DFT results

When Sc5In2Sb (space group I4/mcm) is calculated with r²SCAN, the total DOS at the Fermi energy calculated with SOC is 0.73 per eV per atom.